Calculated properties

Calculations on TaCo2 [Fd-3m] ((111) in-plane biaxial strain of -0.5%) with EAM (force field) yield an energy relative to the unstrained cell of 0.648 meV/atom and a mean in-plane stress, positive in tension of -1.633 GPa.

Calculations on AuAg3In [R3m] ((0001) in-plane biaxial strain of +3%) with PET-OMAD-S (machine-learned potential) yield an energy relative to the unstrained cell of 11.13 meV/atom and a mean in-plane stress, positive in tension of 3.058 GPa.

Calculations on ordered Mg0.25Zn0.75O [P3m1] (uniaxial strain ∥ [1-100]: +0.8%) with PET-OMAD-S+D3(BJ) (machine-learned potential) yield an energy relative to the unstrained cell of 0.238 meV/atom and a uniaxial stress, positive in tension of 0.855 GPa.

With GGA-PBE, we obtain for a two-dimensional structure of SnSb2Te4 (biaxial strain ε∥ = +1.5%) an energy relative to the unstrained cell of 3.168 meV/atom and a mean in-plane stress, positive in tension of 1.388 N/m.

With GGA-PBE, we obtain for CaF2 [Fm-3m] ((001) plane strained biaxially by -3%, remaining dimensions unchanged) (remark: doubtful: it includes the strain energy of another functional's geometry) an energy relative to the unstrained cell of 37.69 meV/atom.

With GGA-PBEsol, we obtain for HgZn3S2Te2 [P3m1] ((0001) in-plane biaxial strain of -1.5%) an energy relative to the unstrained cell of 3.750 meV/atom and a mean in-plane stress, positive in tension of -1.539 GPa.

Calculations on Sn2SiGeO8 [Pmmm] (uniaxial strain ∥ [100]: +1%) with PET-MAD-S 1.6+D3(BJ) (machine-learned potential) yield an energy relative to the unstrained cell of 1.181 meV/atom and a uniaxial stress, positive in tension of 3.634 GPa.

With MACE-MPA-0 (machine-learned potential), we obtain for ordered Cs0.5Rb0.5Cl4 [Pc] ((100) in-plane biaxial strain of -0.75%) an energy relative to the unstrained cell of 0.106 meV/atom and a mean in-plane stress, positive in tension of -0.067 GPa.

With PET-OMAD-S (machine-learned potential), we obtain for ordered Si0.5Sn0.5 [Cm] ((010) in-plane biaxial strain of -1%) an energy relative to the unstrained cell of 1.837 meV/atom and a mean in-plane stress, positive in tension of -1.071 GPa.

With GFN1-xTB (tight binding), we obtain for Si5C3 [Cm] ((001) in-plane biaxial strain of -0.8%) an energy relative to the unstrained cell of 1.602 meV/atom and a mean in-plane stress, positive in tension of -2.222 GPa.

With PET-MAD-S 1.6+D3(BJ) (machine-learned potential), we obtain for CuAu-ordered Al0.5Ga0.5N ((001) in-plane biaxial strain of +2%) an energy relative to the unstrained cell of 7.573 meV/atom and a mean in-plane stress, positive in tension of 5.397 GPa.

Calculations on Ba3RhNbO7 [I4mm] ((100) plane strained biaxially by +2.4%, remaining dimensions unchanged) with GGA-PBEsol yield an energy relative to the unstrained cell of 13.37 meV/atom and a mean in-plane stress, positive in tension of 5.924 GPa.

Calculations on AlTaO4 [Cmc2_1] (uniaxial strain ∥ [001]: +1.5%) with GGA-PBE yield an energy relative to the unstrained cell of 0.835 meV/atom and a uniaxial stress, positive in tension of 1.472 GPa.

With PET-OMAD-S (machine-learned potential), we obtain for Bi5Sb3 [R3m] (uniaxially strained by +1.6% along [11-20], zero transverse strain) an energy relative to the unstrained cell of 1.865 meV/atom and a uniaxial stress, positive in tension of 1.126 GPa.

With SevenNet-l3i5 (machine-learned potential), we obtain for CoNiO2 [R-3m] ((0001) plane strained biaxially by -3.6%, remaining dimensions unchanged) (remark: doubtful: it relaxed to a cell whose proportions differ from the given one's by over 8%) an energy relative to the unstrained cell of 30.21 meV/atom and a mean in-plane stress, positive in tension of -14.24 GPa.

With PET-OMat-S (machine-learned potential), we obtain for CoNi2Si6 [P-3m1] (+1% biaxial strain in the (0001) plane, other dimensions held) an energy relative to the unstrained cell of 2.659 meV/atom and a mean in-plane stress, positive in tension of 3.140 GPa.